formula; symmetry; method; shortest Au–Sb bond length [Å]; shortest Y–Au bond length [Å]; shortest Ba–Sb bond length [Å]
Au2YBaSb2; P-3m1; r2SCAN+rVV10; 2.72; 3.12; 3.52